{"compound": "Al6 As3 P1 Sb2", "space_group": "Pmm2", "system": "[010] axis strained uniaxially by -1.2%", "method": "MACE-MPA-0+D3(BJ) (machine-learned potential)", "E_strained − E_unstrained [meV atom⁻¹]": 0.894, "uniaxial stress (tension positive) [GPa]": -0.993}
{"compound": "ScGa3N4", "space_group": "Pm-3m", "system": "+1.5% biaxial strain in the (110) plane", "method": "GGA-PBE", "E_strained − E_unstrained [meV atom⁻¹]": 6.135, "average in-plane normal stress (+ tensile, − compressive) [GPa]": 6.648}
{"compound": "B1 LaP", "system": "(001) plane strained biaxially by -3%", "method": "PET-OMAD-S (machine-learned potential)", "E_strained − E_unstrained [meV atom⁻¹]": 30.69, "average in-plane normal stress (+ tensile, − compressive) [GPa]": -6.685}
{"compound": "Co1 Ni4 Si10", "space_group": "I4/mmm", "system": "(001) plane strained biaxially by +1%", "method": "PET-OMat-S (machine-learned potential)", "E_strained − E_unstrained [meV atom⁻¹]": 1.189, "average in-plane normal stress (+ tensile, − compressive) [GPa]": 1.462}
{"compound": "zinc-blende GaP", "space_group": "F-43m", "system": "+2% biaxial strain in the (110) plane", "method": "GFN1-xTB (tight binding)", "E_strained − E_unstrained [meV atom⁻¹]": 7.781, "average in-plane normal stress (+ tensile, − compressive) [GPa]": 2.695}
{"compound": "Ga1 In1 O3", "space_group": "R3c", "system": "(11-20) plane strained biaxially by +0.8%", "method": "GGA-PBEsol", "E_strained − E_unstrained [meV atom⁻¹]": 1.031, "average in-plane normal stress (+ tensile, − compressive) [GPa]": 2.139}
{"compound": "Al1 In3 N4", "space_group": "Pc", "system": "under biaxial strain of +2% in the (001) plane, other dimensions fixed", "method": "MACE-MPA-0 (machine-learned potential)", "E_strained − E_unstrained [meV atom⁻¹]": 10.56, "average in-plane normal stress (+ tensile, − compressive) [GPa]": 5.572}
{"compound": "FeAl", "space_group": "Pm-3m", "system": "+0.8% biaxial strain in the (001) plane", "method": "PET-OMat-S (machine-learned potential)", "E_strained − E_unstrained [meV atom⁻¹]": 0.780, "average in-plane normal stress (+ tensile, − compressive) [GPa]": 1.286}
{"compound": "trigonal Te", "space_group": "P3121", "system": "-1.5% biaxial strain in the (10-10) plane", "method": "LDA", "E_strained − E_unstrained [meV atom⁻¹]": 3.476, "average in-plane normal stress (+ tensile, − compressive) [GPa]": -1.185}
{"compound": "Cu1 O1", "system": "2D sheet, uniaxially strained in-plane by +2.4%, normal to a shortest lattice vector, remaining dimensions unchanged", "method": "GGA-PBEsol", "remark": "doubtful", "E_strained − E_unstrained [meV atom⁻¹]": 5.542}
{"compound": "O1 Sn1", "space_group": "Pmn2_1", "system": "+1.8% shear deformation between [001] and [100]", "method": "rev-vdW-DF2", "E_strained − E_unstrained [meV atom⁻¹]": 0.450, "stress in shear [GPa]": 0.393}
{"compound": "Al3 Pt5", "space_group": "Pbam", "system": "under biaxial strain of +2.4% in the (001) plane, other dimensions fixed", "method": "PET-OMat-S (machine-learned potential)", "E_strained − E_unstrained [meV atom⁻¹]": 20.01, "average in-plane normal stress (+ tensile, − compressive) [GPa]": 8.459}